First-principles data

| Crystal | System | Theory | Remark | Result |
|---|---|---|---|---|
| wz-ZnO with a cation-site Cd concentration of 8.33% | (0001) growth plane, -2% biaxial strain, disorder represented by a single quasi-random Zn$_{44}$Cd$_{4}$O$_{48}$ supercell | r²SCAN+rVV10 | not checked against measurements | static permittivity perpendicular to c (at fixed strain) 8.81; static permittivity along c (at fixed strain) 9.46 |
| wurtzite ZnS with Mg on 16.7% of the cation sites | stress-free, one quasi-random Zn40Mg8S48 cell | HSE06 | not checked against measurements | static permittivity perpendicular to c (at fixed strain) 7.81; static permittivity along c (at fixed strain) 8.32; optical permittivity perpendicular to c 4.82; optical permittivity along c 4.91 |